Calculated properties

| crystal | case | functional | remark | ΔE vs. the same capacitor with a polar film [meV per formula unit] | share of the energy relative to the polar capacitor due to the two interfaces and the electric field [J m-2] |
|---|---|---|---|---|---|
| MIM capacitor of t-phase (P42/nmc) ZrO₂ (100) with its N-terminated TiN(111) top and bottom electrodes shorted | 8 cation planes, film clamped to the polar phase's lattice, pseudocubic indices, fourfold axis in-plane along the polar phase's long axis, rock-salt TiN strained to the film, abrupt single-domain model | RPBE on r²SCAN+rVV10 geometries | not checked against measurements; an electrode reconstructed; an electrode reconstructed in the reference capacitor | -46 | -0.85 |
| shorted capacitor of monoclinic (P21/c) Hf0.5Zr0.5O2 (001) between Ni(001) electrodes | 8 cation planes thick, ordered alloy, clamped to the polar phase's lattice, twofold axis a along the polar phase's long axis, fcc Ni strained to fit the film, abrupt single-domain model | RPBE on r²SCAN+rVV10 geometries | not checked against measurements | -114 | -0.39 |
| (001)-oriented monoclinic P21/c HfO₂ between two Ta-ended TaN(111) electrodes, short-circuited | 8 cation planes thick, clamped to the polar phase's lattice, twofold axis a along the polar phase's long axis, rock-salt TaN strained to fit the film, abrupt single-domain model | r²SCAN+rVV10 | not checked against measurements; an electrode reconstructed in the reference capacitor | 3 | 0.42 |